First-principles data

| Crystal | Symmetry | Case | Functional | Calculated band gap [eV] | experiment |
|---|---|---|---|---|---|
| Sb2SeTe2 | - | sheet, +1.5% biaxial strain in its plane | LDA | 0.65 | - |
| In2O3 | C2/m | - | HSE06 | 2.05 | In2O3 (Ia-3): band gap = 2.61 eV |